First-principles data

orthorhombic CsGdHgSe3 (Cmcm) | vdW-DF3-opt2 | formation energy: -1.27 eV per atom